Calculated properties

1. hydroxyl-covered monoclinic HfO2(-111) with OH densities of 2.3 nm⁻² (terminal) and 2.3 nm⁻² (bridging), C atom (bonded to 3 H and C; one of 3 alike) of intact adsorbed tBuOH, adsorbed at an areal density of 0.76/nm²: r2SCAN+rVV10 C-H bond distance 1.09 angstrom, internuclear distance of the carbon-carbon bond 1.53 angstrom, height above the topmost non-hydrogen atom of the adsorbate-free surface 1.8 angstrom